[r²SCAN+U] PdNiTl2Cl6 (Fm-3m, #225): formation energy = -0.9 eV per atom
[DFT-r2SCAN] AuTi2C (R-3m, #166): unscreened intraband plasma energy = 3.71 eV, smallest principal Drude plasma energy ħω_p = 2.65 eV, energy of the lowest plasmon mode = 12.75 eV, solar energy absorption of an opaque layer = 44 %, light transmittance τv of a 10 nm layer = 32 %, spectral width of the indefinite-permittivity range = 0.00 eV
[DFT-r2SCAN] Rh3LaSi2 (P6/mmm, #191): electric field gradient (EFG) Vzz at silicon nuclei = -3.26 ×10²¹ V/m², ηQ(Si) = 0.00
[DFT-r2SCAN] Ag3Mg6Sr2 (P-62m, #189): volume = 26 Å^3/atom
[DFT-r2SCAN] zirconium nitride fluoride (ZrNF) (R-3m, #166): me* in the ab plane = 0.59 mₑ
[r²SCAN+U] Ti3LaBa2O9 (Cmmm, #65): Ba 5d partial density of states at the Fermi level per eV per Ba atom = 0.020, La 5d partial density of states at the Fermi level per eV per La atom = 0.033, La 4f partial density of states at the Fermi level per eV per La atom = 0.039, Ti 3d partial density of states at the Fermi level per eV per Ti atom = 0.66, O 2p partial density of states at the Fermi level per eV per O atom = 0.020
[r²SCAN shifted to the HSE06 gap] calcium hexafluorosilicate (CaSiF6) (R-3, #148): refractive index n (λ → ∞) = 1.36, electronic part of the relative permittivity (εel) = 1.86, index of refraction n for 589 nm light = 1.37, long-wavelength birefringence = 0.001, birefringence value (Δn) at λ = 589 nm = 0.001, reciprocal dispersive power = 130
[r²SCAN+rVV10] TaS5 (P21/m, #11): elastic tensor component C44 = 3.2 GPa, elastic tensor component C55 = 12.4 GPa, elastic tensor component C66 = 36.0 GPa, elastic tensor component C15 = -0.7 GPa, elastic tensor component C25 = 0.5 GPa, elastic tensor component C35 = 0.0 GPa